Calculations on the cleavage of the Si–Ge bond by aqueous HF$_{2}$⁻ in the Si(GeH$_{3}$)F$_{2}$-GeH$_{3}$ cluster model of SiGe (3 further explicit waters, etchant at 1 mol/L, associative path) with ωB97M-V/SMD//B3LYP-D4 (remark: this method missed its lab check; in ωB97M-V/SMD it lies below a neighboring minimum, so is no barrier from that side) yield a Gibbs energy of the first transition state relative to the separated reactants (Si-F forms, 25 °C) of 15.4 kJ/mol.

With PBE0-D3(BJ)/SMD//B3LYP-D4, we obtain for Ge-Ge scission by H2O(l) (Ge model cluster: GeF$_{3}$-GeH$_{3}$) (3 further explicit waters, in pure water, associative path) (remark: this method missed its lab check; no saddle was found, so a constrained structure stands in for it) a Gibbs energy of the first transition state relative to the separated reactants (Ge-O forms, 25 °C) of 27.8 kJ/mol.

Calculations on the cleavage of the Ge–Si bond by aqueous HF$_{2}$⁻ in the GeHF$_{2}$-SiH$_{3}$ cluster model of SiGe (3 further explicit waters, etchant at 1 mol/L, associative path) with ωB97M-V/C-PCM//B3LYP-D4 (remark: this method missed its lab check; no saddle was found, so a constrained structure stands in for it) yield a Gibbs energy of the first transition state relative to the separated reactants (Ge-F forms and H transfer, 25 °C) of 33.4 kJ/mol.

Calculations on the aqueous oxidation of the Si-H bond of Si(SiH3)(CH3)(OH)-H (a cluster model of silicon with carbon) by HO2⁻ (3 further explicit waters, etchant at 1 mol/L, multistep oxidation) with PBE0-D3(BJ)/SMD//B3LYP-D4 (remark: this method missed its lab check; no saddle was found, so a constrained structure stands in for it) yield a Gibbs energy of the first transition state relative to the separated reactants (Si-O forms, 25 °C) of 30.0 kJ/mol.

Calculations on the aqueous cleavage of the Si-O bond of SiH-O at a corner of the cage Si4O6, whose other corners bear H (a cluster model of hydrogen silsesquioxane) by H3PO4 (3 further explicit waters, etchant at 1 mol/L, associative path) with PBE0-D3(BJ)/SMD//B3LYP-D4 (remark: this method missed its lab check; in ωB97M-V/SMD it lies below a neighboring minimum, so is no barrier from that side) yield a Gibbs energy of the first transition state relative to the separated reactants (Si-O forms, 25 °C) of 33.2 kJ/mol.

With r2SCAN-D4/SMD//B3LYP-D4, we obtain for the aqueous SiH$_{2}$F-H + OH⁻ reaction (Si-H bond broken) (3 further explicit waters, etchant at 1 mol/L, associative path) (remark: this method missed its lab check; no saddle was found, so a constrained structure stands in for it; in ωB97M-V/SMD it lies below a neighboring minimum, so is no barrier from that side) a Gibbs energy of the first transition state relative to the separated reactants (Si-O forms and H transfer, 25 °C) of 28.9 kJ/mol.

With r2SCAN-D4/SMD//B3LYP-D4, we obtain for the SiF$_{3}$-NH$_{2}$ + H2O reaction in aqueous solution (Si–N cleavage, silicon nitride cluster model) (3 further explicit waters, in pure water, associative path) (remark: this method missed its lab check; no saddle was found, so a constrained structure stands in for it) a Gibbs energy of the first transition state relative to the separated reactants (Si-O forms, 25 °C) of 19.0 kJ/mol.

Calculations on the aqueous cleavage of the Si-Si bond of Si(SiH3)(PH2)(OH)-SiH3 (a cluster model of silicon with phosphorus) by water (3 further explicit waters, in pure water, associative path) with LC-ωPBE-D3(BJ)/SMD//B3LYP-D4 (remark: this method missed its lab check; in ωB97M-V/SMD it lies below a neighboring minimum, so is no barrier from that side) yield a Gibbs energy of the first transition state relative to the separated reactants (Si-O forms and 2 H transfers, 25 °C) of 96.9 kJ/mol.

With LC-ωPBE-D3(BJ)/SMD//B3LYP-D4, we obtain for the aqueous oxidation of the Si-Si bond of Si(OSiH3)3-SiH3 (a cluster model of silicon under its native oxide) by HO2⁻ (3 further explicit waters, etchant at 1 mol/L, multistep oxidation) (remark: this method missed its lab check; no saddle was found, so a constrained structure stands in for it) a Gibbs energy of the first transition state relative to the separated reactants (Si-O forms, 25 °C) of 39.5 kJ/mol.

With ωB97M-V/C-PCM//B3LYP-D4, we obtain for the aqueous oxidation of the Si-H bond of SiH-H on an edge of a ten-atom cage cut from silicon and capped with H, as on a (100) face (a cluster model of silicon) by H2O2 (3 further explicit waters, etchant at 1 mol/L, multistep oxidation) (remark: this method missed its lab check; in ωB97M-V/SMD it lies below a neighboring minimum, so is no barrier from that side) a Gibbs energy of the first transition state relative to the separated reactants (Si-O forms and 2 H transfers, 25 °C) of 109.5 kJ/mol.

Calculations on the aqueous cleavage of the Ge-O bond of GeF3-OSiH3 (a cluster model of SiGe's oxide) by F⁻ (3 further explicit waters, etchant at 1 mol/L, associative path) with r2SCAN-D4/SMD//B3LYP-D4 (remark: this method missed its lab check; no saddle was found, so a constrained structure stands in for it; in ωB97M-V/SMD it lies below a neighboring minimum, so is no barrier from that side) yield a Gibbs energy of the first transition state relative to the separated reactants (Ge-O forms and H transfer, 25 °C) of 36.1 kJ/mol.

With LC-ωPBE-D3(BJ)/SMD//B3LYP-D4, we obtain for the aqueous cleavage of the Si-N bond of Si(OH)3-NHSiH3 (a cluster model of silicon nitride) by H2O2 (keeping its O-O bond) (3 further explicit waters, etchant at 1 mol/L, associative path) (remark: this method missed its lab check; in ωB97M-V/SMD it lies below a neighboring minimum, so is no barrier from that side) a Gibbs energy of the first transition state relative to the separated reactants (Si-O forms and H transfer, 25 °C) of 85.0 kJ/mol and a Gibbs energy of the second transition state relative to the separated reactants (H transfer, 25 °C) of 80.6 kJ/mol.

With r2SCAN-D4/SMD//B3LYP-D4, we obtain for the oxidative reaction of the HO$_{2}$⁻ ion with the Ge–Ge linkage of GeH(GeH$_{3}$)F–GeH$_{3}$ (a molecular model of germanium) in aqueous medium (3 further explicit waters, etchant at 1 mol/L, multistep oxidation) (remark: this method missed its lab check; no saddle was found, so a constrained structure stands in for it; in ωB97M-V/SMD it lies below a neighboring minimum, so is no barrier from that side) a Gibbs energy of the first transition state relative to the separated reactants (Ge-O forms, 25 °C) of 17.2 kJ/mol.

Calculations on aqueous Si–Si hydrolysis of the silicon model cluster Si(OH)$_{3}$–SiH$_{3}$ (2 further explicit waters, in pure water, associative path) with PBE0-D3(BJ)/SMD//B3LYP-D4 (remark: this method missed its lab check; in ωB97M-V/SMD it lies below a neighboring minimum, so is no barrier from that side) yield a Gibbs energy of the first transition state relative to the separated reactants (Si-O forms and 2 H transfers, 25 °C) of 87.3 kJ/mol, a Gibbs energy of the second transition state relative to the separated reactants (H transfer, 25 °C) of 85.0 kJ/mol and a Gibbs energy of the fourth transition state relative to the separated reactants (H transfer, 25 °C) of 78.6 kJ/mol.

With ωB97M-V/C-PCM//B3LYP-D4, we obtain for the oxidation of the Ga–As bond in the GaAs cluster model Ga(OH)$_{2}$(H$_{2}$O)-AsH$_{2}$ by HO$_{2}$⁻ in water (3 further explicit waters, etchant at 1 mol/L, multistep oxidation) (remark: this method missed its lab check; probably too high, as this functional overestimates saddles with a long O-O bond; includes the metal's uptake of water; the metal may hold too few waters) a Gibbs energy of the first transition state relative to the separated reactants (As-O forms, O-O breaks and 2 H transfers, 25 °C) of 46.9 kJ/mol.

Calculations on Ge-Si hydrolysis aided by H2NCH2CH2NH2 (aqueous, SiGe modeled as the cluster GeH$_{2}$(SiH$_{3}$)-SiH$_{3}$) (3 further explicit waters, etchant at 1 mol/L, direct path with no adduct) with r2SCAN-D4/SMD//B3LYP-D4 (remark: this method missed its lab check; no saddle was found, so a constrained structure stands in for it) yield a Gibbs energy of the first transition state relative to the separated reactants (Ge-O forms and Ge-Si breaks, 25 °C) of 143.8 kJ/mol.